Simulation summary

Al6N3As2Bi in Cm, No. 8 by PBEsol -> E_f -0.5 eV/atom
Na3SbTe4 in I-43m, No. 217 by r2SCAN -> E_f -0.7 eV/atom
CuRbF6 in R-3, No. 148 by PBEsol -> E_f -1.4 eV/atom
MgLi2GeS4 in I-4, No. 82 by HSE06 -> E_f -1.1 eV/atom